Calculated properties

- SnIn₂Te (I-42d): DFT (LDA) calculated gap between filled and empty levels 0.000 eV
- AlIn₃As₂Sb₂ (Amm2), indium-site lead (Pb_In) (site 2 of 2), site fraction 1/12: r2SCAN+rVV10 calculated gap between filled and empty levels 0.000 eV
- Sr₇H₁₂Cl₂ (P-6), strontium-site sodium (Na_Sr) (3-fold site), site fraction 1/14: DD-RSH-CAM calculated gap between filled and empty levels 0.000 eV, net spin moment of the cell 1 μB, largest spin moment on one atom 0.032 μB
- ZnAuCsTe₂ (Cmme), gold-site mercury (Hg_Au), with 12.5% mercury: r2SCAN50 calculated gap between filled and empty levels 2.849 eV, net spin moment of the cell 1 μB, largest spin moment on one atom 0.218 μB
- Nb₅Ta₃P₈ (P1), neutral phosphorus-site vacancy (V_P) (site 5 of 5), supercell of 32 atoms: r2SCAN+D3(BJ)-ATM calculated gap between filled and empty levels 0.000 eV
- Nb₂TaAsP₂ (Imm2): hybrid DFT (HSE06) calculated gap between filled and empty levels 0.000 eV
- PtHfSi (Pnma), hafnium-site scandium (Sc_Hf), site fraction 1/8: hybrid DFT (HSE06) calculated gap between filled and empty levels 0.000 eV
- ZrI₃ (zirconium triiodide) (P6₃/mcm), iodine-site tellurium (Te_I), with 5.56% tellurium: HSE06+D3(BJ) calculated gap between filled and empty levels 0.000 eV
- SeO₂ (selenium dioxide) (Pmc2₁), selenium-site aluminum (Al_Se) (site 2 of 2), site fraction 1/8: MS0 calculated gap between filled and empty levels 2.216 eV
- Hg₄SSe₂Te (I-42m): vdW-DF3-opt2 calculated gap between filled and empty levels 0.000 eV
- InAlO3 (R3), neutral Al vacancy (site 1 of 2), 40-atom cell: DD-RSH-CAM calculated gap between filled and empty levels 3.268 eV, net spin moment of the cell 3 μB, largest spin moment on one atom 0.749 μB
- GaCsS₃ (P2₁/c), gallium-site tin (Sn_Ga), site fraction 1/8: GW (G₀W₀@r2SCAN) calculated gap between filled and empty levels 1.824 eV